DFT results

According to HSE06 on r2SCAN geometries, an In atom (bonded to 6 O; 3.85 Å from the defect) at an O vacancy (charge 0; the missing O was bonded to 2 Ga and 1 Zn; nearest metals Ga at 1.6 Å, Ga at 1.6 Å, Zn at 2.0 Å, Zn at 3.8 Å and In at 3.8 Å) in amorphous InGaZnO4 (a-InGaZnO4) (remark: such values missed their lab check, which had only other elements; a learned potential made the glass) has a ¹¹⁵In quadrupolar coupling constant C_Q of -243 MHz.